First-principles data

Q: What does r2SCAN give for a neutral missing vanadium atom (Va_V) (site 1 of 2) in monoclinic V2W3N5 (Cm) (calculated in a cell of 30 atoms)?
A: The density of electronic states g(E) within roughly 0.4 eV on either side of the Fermi level is 0.340 states/eV per atom.

Task: estimate the r2SCAN result for trigonal Ta7BiGa4C4 (P-3m1) (pair in the far arrangement).
Answer: density of electronic states g(E) within roughly 0.4 eV on either side of the Fermi level 0.377 states/eV per atom

Q: What does r2SCAN+rVV10 give for a neutral In vacancy in CaMgIn (I4/mmm) (30-atom cell)?
A: The density of electronic states g(E) within roughly 0.4 eV on either side of the Fermi level is 0.588 states/eV per atom.

Task: estimate the optB88-vdW result for a neutral missing aluminum atom (v_Al) (next to 8 Al, 2 Mo and 2 W) in orthorhombic TiWMoAl9 (Fmm2) (calculated in a cell of 36 atoms).
Answer: density of electronic states g(E) within roughly 0.4 eV on either side of the Fermi level 0.270 states/eV per atom

Q: What does r2SCAN+rVV10 give for RuPt2NiAl4 (I4/mmm)?
A: The density of electronic states g(E) within roughly 0.4 eV on either side of the Fermi level is 0.320 states/eV per atom.

Q: What does HSE06 give for a cadmium-on-gallium substitution (Cd_Ga) in rhombohedral Ba2GaAl (R3m) (1 of 7 replaced)?
A: The density of electronic states g(E) within roughly 0.4 eV on either side of the Fermi level is 0.679 states/eV per atom.

Q: What does PBEsol give for cubic PdRh2Se4 (Fd-3m)?
A: The density of electronic states g(E) within roughly 0.4 eV on either side of the Fermi level is 0.515 states/eV per atom, the polycrystalline shear modulus in the Voigt-Reuss-Hill approximation is 23.03 GPa, the VRH Young's modulus is 64.81 GPa, the elastic constant C11 is 143.5 GPa, the elastic constant C12 is 102.4 GPa and the elastic constant C44 is 24.86 GPa.

Task: estimate the WC result for a bismuth-on-tellurium substitution (Bi_Te) in NiAs-type PdTe (1 of 16 replaced).
Answer: density of electronic states g(E) within roughly 0.4 eV on either side of the Fermi level 0.496 states/eV per atom

Q: What does r2SCAN give for tetragonal Hf2WGa2 (P4/mbm)?
A: The density of electronic states g(E) within roughly 0.4 eV on either side of the Fermi level is 0.514 states/eV per atom.

Task: estimate the SCAN+rVV10 result for an oxygen-on-nitrogen substitution (O_N) (site 2 of 2) in zeta-Ti4N3 (1 of 12 replaced) (remark: doubtful: the average over energy may be far from the value at the Fermi level itself, and can even change the other way).
Answer: density of electronic states g(E) within roughly 0.4 eV on either side of the Fermi level 0.449 states/eV per atom

Task: estimate the HSE06 result for a boron-on-carbon substitution (B_C) in B1 ThC (1 of 16 replaced).
Answer: density of electronic states g(E) within roughly 0.4 eV on either side of the Fermi level 0.334 states/eV per atom

Q: What does HISS give for F substituting for Cl in Cs2NbClI5 (I4mm) (1 in 4)?
A: The density of electronic states g(E) within roughly 0.4 eV on either side of the Fermi level is 0.286 states/eV per atom.

Q: What does r2SCAN+D4 give for a neutral missing tellurium atom (v_Te) in tetragonal La5InTe4 (I4/m) (calculated in a cell of 30 atoms)?
A: The density of electronic states g(E) within roughly 0.4 eV on either side of the Fermi level is 0.556 states/eV per atom.

Task: estimate the HSE06 result for hexagonal HfTiAsP (P-6m2).
Answer: density of electronic states g(E) within roughly 0.4 eV on either side of the Fermi level 0.260 states/eV per atom

Q: What does HISS give for hexagonal LaCd3 (P6_3/mmc)?
A: The density of electronic states g(E) within roughly 0.4 eV on either side of the Fermi level is 0.521 states/eV per atom.

Task: estimate the r2SCAN+rVV10 result for an iron-on-ruthenium substitution (Fe_Ru) in orthorhombic La3Ru (Pnma) (1 of 8 replaced).
Answer: density of electronic states g(E) within roughly 0.4 eV on either side of the Fermi level 1.042 states/eV per atom

Q: What does r2SCAN give for La2HfZrPt2 (Ibam)?
A: The density of electronic states g(E) within roughly 0.4 eV on either side of the Fermi level is 0.809 states/eV per atom.

Q: What does HSE06 give for a neutral missing tellurium atom (v_Te) (site 1 of 2) in triclinic Sc6GeAs2Te3 (P-1) (calculated in a cell of 36 atoms)?
A: The density of electronic states g(E) within roughly 0.4 eV on either side of the Fermi level is 0.342 states/eV per atom.

Task: estimate the SCAN+rVV10 result for a neutral missing antimony atom (v_Sb) in tetragonal Pd6InSb (P4/mmm) (calculated in a cell of 32 atoms).
Answer: density of electronic states g(E) within roughly 0.4 eV on either side of the Fermi level 0.696 states/eV per atom

Q: What does rVV10 give for a tellurium-on-sulfur substitution (Te_S) (site 6 of 7) in monoclinic TiMo3S7Se (Pm) (1 of 28 replaced)?
A: The density of electronic states g(E) within roughly 0.4 eV on either side of the Fermi level is 0.360 states/eV per atom.

Task: estimate the optB86b-vdW+U result for a germanium-on-cadmium substitution (Ge_Cd) in cubic CdO (Fm-3m) (1 of 16 replaced).
Answer: density of electronic states g(E) within roughly 0.4 eV on either side of the Fermi level 0.065 states/eV per atom

Task: estimate the HSE06 result for Ir substituting for Mo (site 1 of 2) in δ-MoN (P63mc) (12.5% Ir).
Answer: density of electronic states g(E) within roughly 0.4 eV on either side of the Fermi level 0.241 states/eV per atom

Task: estimate the HSE06 result for trigonal HfTi2C2N (P3m1).
Answer: density of electronic states g(E) within roughly 0.4 eV on either side of the Fermi level 0.160 states/eV per atom

Task: estimate the HSEsol result for V3Te (Pm-3n).
Answer: density of electronic states g(E) within roughly 0.4 eV on either side of the Fermi level 0.453 states/eV per atom

Task: estimate the PBEsol result for a neutral Cu vacancy in BaCuAs (P63/mmc) (24-atom cell).
Answer: density of electronic states g(E) within roughly 0.4 eV on either side of the Fermi level 0.241 states/eV per atom

Task: estimate the HSE12 result for neutral antisite vanadium on the palladium sublattice (14-fold site) in hexagonal V3Pd4 (P6/mmm) (calculated in a cell of 28 atoms).
Answer: density of electronic states g(E) within roughly 0.4 eV on either side of the Fermi level 0.580 states/eV per atom

Q: What does PBEsol give for Ta substituting for Zr in Hf2ZrRhAu2Al3 (Amm2) (1 in 4)?
A: The density of electronic states g(E) within roughly 0.4 eV on either side of the Fermi level is 0.518 states/eV per atom.

Task: estimate the HSE06 result for hexagonal Ti2TaB6 (P6/mmm).
Answer: density of electronic states g(E) within roughly 0.4 eV on either side of the Fermi level 0.184 states/eV per atom

Q: What does HSE03 give for cubic V6RhPt (Pm-3)?
A: The density of electronic states g(E) within roughly 0.4 eV on either side of the Fermi level is 0.802 states/eV per atom.

Task: estimate the r2SCAN result for a neutral missing carbon atom (v_C) in tetragonal CaLa2CBi (P4/mmm) (calculated in a cell of 30 atoms).
Answer: density of electronic states g(E) within roughly 0.4 eV on either side of the Fermi level 0.650 states/eV per atom

Task: estimate the HISS result for tetragonal BaSr3Rh4Co4Sn8 (I4mm).
Answer: density of electronic states g(E) within roughly 0.4 eV on either side of the Fermi level 0.462 states/eV per atom

Task: estimate the AM05 result for monoclinic Ca2Mg10AlIn2Ga (C2) (remark: doubtful).
Answer: density of electronic states g(E) within roughly 0.4 eV on either side of the Fermi level 0.356 states/eV per atom